Calculated properties

With PET-MAD-S 1.6 (machine-learned potential), we obtain for CdO (space group P3m1, no. 156) a frequency of the lowest Γ-point optical mode (negative values denote imaginary frequencies) of 30.11 cm^-1.